At the r²SCAN+U level, nickel vanadium oxide (NiVO$_{3}$) in P$\bar{1}$, No. 2 shows a maximum spin moment within an atomic sphere of 1.65 μ_B.
According to r²SCAN+U, silver copper palladium fluoride (Ag$_{2}$CuPdF$_{6}$) in P2$_{1}$/c, No. 14 has a maximum spin moment within an atomic sphere of 1.37 μ_B, an average spin splitting within 1 eV below the valence band maximum of 0.011 eV, a splitting between spin-up and spin-down bands averaged over the bottom 1 eV of empty states of 0.005 eV and a min E(other magnetic orders) − min E(altermagnetic orders) of 3.1 meV per magnetic atom.
According to r2SCAN meta-GGA, the Mg-Ru-Pt compound Mg$_{3}$RuPt$_{12}$ in P4/mmm, No. 123 has a maximum spin moment within an atomic sphere of 1.94 μ_B.
According to r2SCAN meta-GGA, sodium scandium titanium selenide (Na$_{3}$ScTi$_{2}$Se$_{6}$) in C2/m, No. 12 has a maximum spin moment within an atomic sphere of 0.83 μ_B.
According to r²SCAN+rVV10, copper ruthenium oxide (Cu$_{2}$RuO$_{5}$) in P4mm, No. 99 has a maximum spin moment within an atomic sphere of 0.55 μ_B, an average spin splitting within 1 eV below the valence band maximum of 0.062 eV, a splitting between spin-up and spin-down bands averaged over the bottom 1 eV of empty states of 0.12 eV and a min E(other magnetic orders) − min E(altermagnetic orders) of -0.1 meV per magnetic atom.
At the r2SCAN meta-GGA level, the Sc-Mn-Al compound Sc$_{2}$MnAl$_{3}$ in R$\bar{3}$m, No. 166 shows a maximum spin moment within an atomic sphere of 3.41 μ_B.
According to r2SCAN meta-GGA, the La-Fe-Ga compound La$_{2}$Fe$_{2}$Ga in Immm, No. 71 has a maximum spin moment within an atomic sphere of 2.76 μ_B.
According to r2SCAN meta-GGA, the Ti-V-Bi compound Ti$_{6}$VBi$_{2}$ in P$\bar{6}$2m, No. 189 has a maximum spin moment within an atomic sphere of 0.47 μ_B.